{"compound": "CdHg4SSe4", "space_group": "I-4m2", "system": "(100) surface, 8.6 Å film", "method": "HSE06", "computed electronic band gap [eV]": 1.46}